DFT results

crystal; space group; case; theory; remark; result
single interstitial Bi atom in a-W2C; -; relaxed from the largest voids, site-averaged; PBEsol on r2SCAN geometries; "not checked against measurements; a learned potential made the glass; an estimate, as the glass settled further at some sites"; E_sol (ref. bulk Bi) 3.93 eV
GaP; F-43m, no. 216; Cu substituting for Ga at the Ga core of a 30° Shockley partial, Burgers vector 1/6⟨112⟩, line along ⟨110⟩, glide plane (111), core structure: glide set, with its core atoms paired along the line, one defect per 15.4 Å of line; HSE06 on r2SCAN geometries; the same calculation in r2SCAN missed its lab check in Si; "binding energy to the dislocation (positive = attractive) for a mid-gap Fermi level, charge state 0 at the core and -2 in the bulk 0.95 eV; E_b to the dislocation (q = 0, E_b > 0 attractive) 2.17 eV; E_b to the dislocation (q = -2, E_b > 0 attractive) -0.09 eV"
clean w-ZnO(10-10); -; "etch step (*Cl)2(*O)2(*OH)Zn → the surface without it + ZnCl2(g) (ZnCl2 leaving; once the site has reacted with 2 HCl), 1.34 nm² supercell"; HSE06-D3(BJ)//r2SCAN+rVV10; -; "theoretical band gap of the thin slab before the reaction step, including surface states 2.55 eV; highest occupied level of the slab relative to the vacuum level before reaction -7.15 eV; lowest unoccupied orbital energy of the initial slab on the absolute vacuum scale -4.60 eV; theoretical gap between the highest occupied and lowest unoccupied levels of the thin slab, surface states included, after the step and loss of any gaseous product 2.47 eV; highest occupied energy level of the slab relative to vacuum after the reaction step and removal of any gaseous product -6.39 eV; vacuum-referenced energy of the slab's lowest unoccupied state after reaction and desorption of any volatile product -3.92 eV"
pristine Co(0001); -; "surface Co atom (bonded to 9 Co, and to O of the adsorbate; 0.2 Å above the adsorbate-free surface's top heavy atom; one of 2 alike) beside intact adsorbed O3, adsorbed at an areal density of 1.19/nm²"; r2SCAN ΔSCF on r2SCAN+rVV10 geometries; "at best metastable, as a reacted form is lower; about the mean of a spin-split line"; "ΔE_B(Co 2p3/2) relative to the substrate line 0.16 eV; initial-state term of ΔE_B(Co 2p3/2) relative to the substrate line 0.10 eV; final-state (screening) contribution to the Co 2p3/2 binding energy shift from the substrate line 0.06 eV"
C2H5-precovered (5.7 nm⁻²), Al-terminated Al3Ti(110) with adsorbed TiCl4; -; 1.4 nm² surface supercell; r2SCAN+rVV10//rev-vdW-DF2; the same calculation in rev-vdW-DF2 missed its lab check on clean surfaces; adsorption energy ΔE_ads (exothermic negative) -0.38 eV
Al2O3 (amorphous, 7.2 surface OH per nm²); -; "C atom (in a molecule with no bond to the surface; bonded to 2 H, C and Ru; one of 2 alike) of intact adsorbed tricarbonyl(2,3-dimethylbutadiene)ruthenium, adsorbed at an areal density of 0.90/nm²"; r2SCAN on r2SCAN+rVV10 geometries; "one small patch, and a learned potential made the glass; the surface is metastable, as it has a lower form"; "ground-state Bader charge of C -0.13 e; atoms-in-molecules (AIM) charge on C with the core vacancy present and its charge counted -1.22 e; adsorbate Bader electron gain in the core-hole state (overstates charge transfer) 0.06"
α-cristobalite SiO2(101) with 4.9 single silanols per nm²; -; "band of the bend of OH bonded to Si (mixed with the Si-O stretch of OH bonded to Si; the lower in wavenumber of 2 such; one mode per cell) at the reacting site before the step O-HfCl3* + NH3 → O-HfCl2(NH2)* + HCl (earlier: HfCl4 binds at O-H and loses Cl as HCl), 1.6 nm² cell"; rev-vdW-DF2; such values missed their lab check in r2SCAN+rVV10; harmonic vibrational wavenumber ν̃ 858 cm-1
HfO2; Pca21, no. 29; F_O-Ti_Hf associate, charge -1, spin 1, on the O site with 3 Hf at a mean 2.10 Å, about C1 symmetry, nucleus: O with 3 Hf at 2.10 to 2.16 Å and 1 Ti at 2.19 Å, 2.19 Å from the atom with the most spin; HSE; "the electron may be partly the host's own; the sign means little, as η is near 1"; "¹⁷O quadrupole coupling constant -1.16 MHz; EFG asymmetry (V_xx − V_yy)/V_zz 0.94"